First-principles data

crystal & symmetry & system & functional & remark & result \\
\hline
3C-SiC & F-43m & Mn incorporated on the Si sublattice (MnSi), neutral, 3 unpaired electrons, 1e20 defects/cm³ & r2SCAN + T-matrix and Boltzmann transport & this method missed its lab check; leaves out scattering by the defect's spin or reorientation; rough, as its electronic state depends on the k-points; rough, as an atom is too loosely held to be harmonic; sensitive to a small gap between the defect's levels & lattice thermal conductivity κL at 300 K for a boundary mean free path of 20 nm 27.4 W/mK; lattice thermal conductivity κL at 300 K for a boundary mean free path of 100 nm 53.0 W/mK; lattice thermal conductivity κL at 300 K for a boundary mean free path of 1000 nm 70.4 W/mK \\
B4 ZnO & - & Pd incorporated on the Zn sublattice (PdZn), charge +1, 3 unpaired electrons, no free-carrier scattering, 1e20 defects/cm³, averaged over directions & r2SCAN + T-matrix and Boltzmann transport & this method missed its lab check on dopants that give free carriers; the defect's scattering is probably a little low; leaves out scattering by the defect's spin or reorientation & κ_lat at 300 K with the defect modeled as a pure force-constant perturbation 37.0 W/mK \\